Computed values

| Crystal | Space group | Method | Remark | Result | measured |
|---|---|---|---|---|---|
| Ag3Cu2 | C2/m | r²SCAN | - | density 9.966 g/cm³; mean distance to the nearest neighbour 2.683 Å; lattice constant a 8.502 Å; lattice constant b 3.998 Å; lattice constant c 5.942 Å; β of the conventional cell 132.0 ° | - |
| Ba2PdCuSb2 | P-6m2 | PBEsol | - | density 6.655 g/cm³; mean distance to the nearest neighbour 2.927 Å; lattice constant a 4.538 Å; lattice constant c 9.628 Å; mean distance from the Pd site to its 3 nearest neighbours 2.620 Å | - |
| NiCo | Pm-3m | r²SCAN | - | density 8.905 g/cm³; mean distance to the nearest neighbour 2.424 Å; lattice constant a 2.799 Å; mean distance from the Co site to its 8 nearest neighbours 2.424 Å | - |
| CaSnO3 | R3c | HSE06 | - | density 5.448 g/cm³; mean distance to the nearest neighbour 2.093 Å; lattice constant a 5.596 Å; lattice constant c 13.95 Å; mean distance from the Sn site to its 6 nearest neighbours 2.062 Å | CaSnO3 (perovskite type, Pnma): density = 5.572 g/cm³ (X-ray cell volume) |
| LaNbO4 | I41/amd | r²SCAN | - | density 4.969 g/cm³; mean distance to the nearest neighbour 1.948 Å; lattice constant a 7.581 Å; lattice constant c 6.880 Å; mean distance from Nb to its 4 nearest neighbours 1.848 Å | LaNbO4 (monoclinic, C2/c): density = 5.906 g/cm³ (powder, X-ray density, XRD unit cell) |
| ReB | Pnma | r²SCAN | - | density 16.01 g/cm³; mean distance to the nearest neighbour 2.002 Å; lattice constant a 6.192 Å; lattice constant b 2.849 Å; lattice constant c 4.634 Å; mean distance from the Re site to its 7 nearest neighbours 2.392 Å | - |
| La2Mn2O3Te2 | Immm | HSE06 | - | density 6.331 g/cm³; mean distance to the nearest neighbour 2.422 Å; lattice constant a 4.176 Å; lattice constant c 20.78 Å; mean distance from the Te site to its 4 nearest neighbours 2.982 Å | - |
| AgGeBi | P3m1 | PBEsol | - | density 9.414 g/cm³; mean distance to the nearest neighbour 2.732 Å; lattice constant a 4.394 Å; lattice constant c 4.108 Å; mean distance from the Ag site to its 6 nearest neighbours 2.812 Å | - |
| CsSbBr6 | R-3 | r²SCAN | - | density 4.220 g/cm³; mean distance to the nearest neighbour 2.735 Å; lattice constant a 10.36 Å; lattice constant c 9.318 Å; mean distance from the Br site to its first shell of neighbours 2.585 Å | - |
| V3PtS3Se5 | P3m1 | r²SCAN+rVV10 | - | density 5.775 g/cm³; mean distance to the nearest neighbour 2.438 Å; lattice constant a 3.441 Å; lattice constant c 23.53 Å; mean distance from the V site to its 6 nearest neighbours 2.467 Å | - |
| CuHg2AlSe3S | Cm | r²SCAN | - | density 6.466 g/cm³; mean distance to the nearest neighbour 2.409 Å; lattice constant a 8.111 Å; lattice constant b 8.167 Å; lattice constant c 7.145 Å; β of the conventional cell 124.4 ° | - |
| In3Ga3Sb2AsP3 | Cm | r²SCAN | - | density 5.128 g/cm³; mean distance to the nearest neighbour 2.482 Å; lattice constant a 15.66 Å; lattice constant b 4.182 Å; lattice constant c 9.914 Å; β of the conventional cell 105.7 ° | - |
| ordered Ta0.5Nb0.5As | Pc | r²SCAN | - | density 10.06 g/cm³; mean distance to the nearest neighbour 2.616 Å; lattice constant a 4.879 Å; lattice constant b 4.879 Å; lattice constant c 6.359 Å; β of the conventional cell 112.6 ° | - |
| MnVCo6Ga4 | C2/m | r²SCAN | doubtful | density 8.740 g/cm³; mean distance to the nearest neighbour 2.446 Å; lattice constant a 8.091 Å; lattice constant b 5.743 Å; lattice constant c 6.379 Å; β of the conventional cell 108.8 ° | - |
| Ga3B4Sb7 | R3m | r²SCAN | - | density 5.832 g/cm³; mean distance to the nearest neighbour 2.371 Å; lattice constant a 3.970 Å; lattice constant c 69.14 Å; mean distance from the Sb site to its 4 nearest neighbours 2.449 Å | - |
| ordered Ta0.5Nb0.5Pt | C2/m | r²SCAN | - | density 17.01 g/cm³; mean distance to the nearest neighbour 2.782 Å; lattice constant a 9.265 Å; lattice constant b 5.577 Å; lattice constant c 6.826 Å; β of the conventional cell 132.7 ° | - |
| Ca2MnO3 | Immm | r²SCAN | - | density 3.995 g/cm³; mean distance to the nearest neighbour 2.048 Å; lattice constant a 3.313 Å; lattice constant b 3.785 Å; lattice constant c 12.14 Å; mean distance from the Mn site to its 4 nearest neighbours 1.920 Å | - |
| VMoS3Se | P1 | r²SCAN+D3(BJ) | - | density 4.958 g/cm³; mean distance to the nearest neighbour 2.370 Å; mean distance from V to its 6 nearest neighbours 2.384 Å | - |
| In6AlSb7 | I-4m2 | r²SCAN | - | density 5.419 g/cm³; mean distance to the nearest neighbour 2.806 Å; lattice constant a 4.599 Å; lattice constant c 45.43 Å; mean distance from the Sb site to its 4 nearest neighbours 2.815 Å | - |
| SnGePAs | R3m | r²SCAN | - | density 4.941 g/cm³; mean distance to the nearest neighbour 2.505 Å; lattice constant a 4.493 Å; lattice constant c 17.14 Å; mean distance from the Sn site to its 4 nearest neighbours 2.644 Å | - |
| BeZn4S4Te | R3m | r²SCAN | - | density 4.322 g/cm³; mean distance to the nearest neighbour 2.298 Å; lattice constant a 3.847 Å; lattice constant c 47.35 Å; mean distance from the Be site to its 4 nearest neighbours 2.246 Å | - |
| Sr2Al3Zn | R-3m | r²SCAN | - | density 3.848 g/cm³; mean distance to the nearest neighbour 3.067 Å; lattice constant a 5.823 Å; lattice constant c 14.18 Å; mean distance from the Zn site to its 6 nearest neighbours 2.900 Å | - |
| CdRuNiPb | F-43m | r²SCAN | - | density 12.05 g/cm³; mean distance to the nearest neighbour 2.778 Å; lattice constant a 6.416 Å; mean distance from the Ru site to its 8 nearest neighbours 2.778 Å | - |
| InGaAlN3 | Pmm2 | r²SCAN | - | density 5.704 g/cm³; mean distance to the nearest neighbour 1.946 Å; lattice constant a 3.251 Å; lattice constant b 9.822 Å; lattice constant c 4.622 Å; mean distance from the N site to its 4 nearest neighbours 2.004 Å | - |
| AlInGaAsP2 | C2221 | HSE06 | - | density 4.217 g/cm³; mean distance to the nearest neighbour 2.419 Å; lattice constant a 5.673 Å; lattice constant b 17.05 Å; lattice constant c 5.673 Å; mean distance from In to its 4 nearest neighbours 2.571 Å | - |
| AuCuHgGeS4 | I-4 | r²SCAN | - | density 6.468 g/cm³; mean distance to the nearest neighbour 2.333 Å; lattice constant a 5.633 Å; lattice constant c 10.71 Å; mean distance from the Ge site to its 4 nearest neighbours 2.257 Å | - |
| Ag2SnCl6 | R-3 | r²SCAN | doubtful: two programs disagree under PBEsol | density 3.902 g/cm³; lattice constant c 17.84 Å | - |
| SnHg2MgTe4 | I-4 | HSE06 | - | density 5.821 g/cm³; mean distance to the nearest neighbour 2.863 Å; lattice constant a 6.708 Å; lattice constant c 13.37 Å; mean distance from the Sn site to its 4 nearest neighbours 3.086 Å | - |
| Fr2K2OBr2 | I4/mmm | r²SCAN | - | density 4.481 g/cm³; mean distance to the nearest neighbour 2.947 Å; lattice constant a 5.327 Å; lattice constant c 18.28 Å; mean distance from the Br site to its 9 nearest neighbours 3.698 Å | - |
| YSi2Ge2 | P-3m1 | r²SCAN | - | density 4.795 g/cm³; mean distance to the nearest neighbour 2.572 Å; lattice constant a 4.334 Å; lattice constant c 6.182 Å; mean distance from the Si site to its 4 nearest neighbours 2.507 Å | - |
| ZrZnGa2 | P4/mmm | r²SCAN | - | density 7.441 g/cm³; mean distance to the nearest neighbour 2.850 Å; lattice constant a 4.067 Å; lattice constant c 3.994 Å; mean distance from the Zr site to its 12 nearest neighbours 2.859 Å | - |
| ordered Nb2Te0.25S0.75 | I4mm | r²SCAN+D3(BJ) | - | density 7.203 g/cm³; mean distance to the nearest neighbour 2.605 Å; lattice constant a 4.737 Å; lattice constant c 19.87 Å; mean distance from Te to its 5 nearest neighbours 2.911 Å; mean distance from S to its 5 nearest neighbours 2.551 Å | - |